Simulation summary

Crystal & Symmetry & Method & Remark & ΔH_f [eV/atom] \\
\hline
As₆Ga₅Sb & P3m1 & PW91 & doubtful: it includes the strain energy of another functional's geometry & -0.2 \\
AlSe₄Ta & P6̄m2 & PBE+D3(BJ) & - & -0.6 \\